| formula | symmetry | case | method | remark | result |
|---|---|---|---|---|---|
| Ca2Mg3Cu | R-3m, rhombohedral | - | DFT-PBEsol | without LO-TO splitting | highest-frequency Γ mode without LO–TO splitting 308 1/cm |
| SrPd2As2 | I4/mmm, tetragonal | - | AM05 | - | DOS near E_F (about ±0.2 eV) 0.388 states/eV per atom |
| La2MnCoSi6 | Amm2 | - | mBEEF | - | DOS near E_F (about ±0.4 eV) 0.454 states/eV per atom |
| As2O2Se | I4/mmm | - | MS2 | - | heat of formation -0.56 eV per atom |
| KAgTl2O2 | Cm, monoclinic | at the lattice parameters of KNaTl2O2 | DFT (r2SCAN) | - | average nearest-neighbour interatomic distance 2.403 Å; ⟨d⟩ from the Ag site to its 3 NNs 2.354 Å |
| NiPtBi2 | P-3m1 | - | hybrid DFT (HSE06) | - | elastic constant C13 90.63 GPa; elastic constant C33 164.1 GPa; elastic constant C44 42.42 GPa; Poisson's ratio (Hill) 0.355; longitudinal sound velocity v_l (polycrystalline) 3.427 km/s; polycrystalline shear wave velocity 1.625 km/s |
| RhGaBr6 | C2, monoclinic | - | rVV10 | without LO-TO splitting | highest-frequency Γ mode without LO–TO splitting 246 1/cm |
| VMoSb4 | Cm | - | DFT-PBEsol | without LO-TO splitting | highest-frequency Γ mode without LO–TO splitting 279 1/cm |
| InGaN2 | Cm, monoclinic | - | PET-OMAD-S (machine-learned potential) | - | longitudinal sound velocity v_l (polycrystalline) 6.096 km/s; polycrystalline shear wave velocity 3.270 km/s; Debye temperature (elastic) 458.1 K |
| La3As2Bi | P-3m1, trigonal | - | DFT-PBEsol | - | lowest optical phonon frequency at Γ (imaginary shown as negative) 70.54 1/cm |
| Ti3PtB4 | Pmmm, orthorhombic | - | DFT (r2SCAN) | - | crystal density 7.727 g/cc; average nearest-neighbour interatomic distance 2.046 Å; a-axis length 3.022 Å; b lattice parameter 3.313 Å; c-axis lattice parameter 8.198 Å; average distance from the Ti site to its first coordination shell 2.376 Å |
| Sr2Si3Ge | Pmm2, orthorhombic | - | DFT (r2SCAN) | - | theoretical VBM–CBM gap 0.00 eV |
| CoRh2Pt | I-4m2, tetragonal | - | DFT (LDA) | - | DOS near E_F (about ±0.2 eV) 1.510 states/eV per atom; average Fermi velocity 2.946 10⁵ m/s; spin polarization near the Fermi level -13.77 %; maximum site-projected spin moment 1.704 μB |
| Au2MgSiSe2Te2 | C2, monoclinic | - | B3LYP | - | theoretical VBM–CBM gap 2.51 eV |
| TaInS2 | P-6m2, hexagonal | - | DFT (r2SCAN) | - | a-axis length 3.313 Å; c-axis lattice parameter 8.802 Å; crystal density 7.143 g/cc; average nearest-neighbour interatomic distance 2.560 Å; minimum first-shell coordination distance d_min of In 2.847 Å; largest In–ligand distance in the first coordination shell 2.847 Å |
| MgCd2Zn2O5 | R3m | -1% biaxial strain in the (10-10) plane | hybrid DFT (HSE06) | without LO-TO splitting | highest-frequency Γ mode without LO–TO splitting 642 1/cm |
| RbKZnO2 | I4mm, tetragonal | - | DFT (LDA) | - | atomic volume 19.9 Å³/atom |
| CaCu4As2 | R-3m, rhombohedral | [0001]–[1-100] shear strain: +2.25% | DFT-PBEsol | without LO-TO splitting | highest-frequency Γ mode without LO–TO splitting 227 1/cm |
| Cu3Au2Sn | C2/m | -3% biaxial strain in the (010) plane | hybrid DFT (HSE06) | - | lowest optical phonon frequency at Γ (imaginary shown as negative) 66.40 1/cm |
| Li2ZrI6 | R-3, rhombohedral | - | rev-vdW-DF2 | doubtful: it includes the strain energy of another functional's geometry | heat of formation -1.38 eV per atom |
| BaPBiO6 | P312, trigonal | at the lattice parameters of BaVBiO6 | DFT-PBEsol | doubtful | average high-frequency dielectric constant 5.152; direction-averaged n(0) 2.270 |
| HfNb2N | P4/nmm, tetragonal | - | PET-OMat-S (machine-learned potential) | - | lowest optical phonon frequency at Γ (imaginary shown as negative) 67.55 1/cm |
| RuNiP | P-62m, hexagonal | - | hybrid DFT (HSE06) | - | DOS near E_F (about ±0.2 eV) 0.561 states/eV per atom |
| BaAgSbSe3 | P2_1/m, monoclinic | - | SevenNet-l3i5 (machine-learned potential) | - | bulk modulus B_0 32 GPa |
| C2ClNO | P-1, triclinic | pressurized to 6 GPa | rVV10 | - | theoretical VBM–CBM gap 2.45 eV |
| NaRbAu2 | P4/mmm, tetragonal | - | DFT-PBEsol | without LO-TO splitting | highest-frequency Γ mode without LO–TO splitting 169 1/cm |
| SrCdCu4O6 | Pmm2, orthorhombic | - | r²SCAN+D3(BJ) | - | atomic volume 12.3 Å³/atom |
| ScZrMo4 | F-43m, cubic | - | vdW-DF | - | DOS near E_F (about ±0.2 eV) 0.762 states/eV per atom |
| Ti2PdRhZn2In2 | P-4m2, tetragonal | - | PET-OMat-S (machine-learned potential) | - | atomic volume 16.5 Å³/atom |
| Pb4CdTeSe4 | I4/m, tetragonal | - | DFT-PBEsol | without LO-TO splitting | highest-frequency Γ mode without LO–TO splitting 134 1/cm |
| Ag3CuCl4 | I-42m, tetragonal | (100)-plane biaxial strain: +1.2% | GFN1-xTB (tight binding) | - | atomic volume 25.7 Å³/atom |
| ruthenium monosilicide (RuSi) | Immm, orthorhombic | - | HISS | - | atomic volume 12.9 Å³/atom |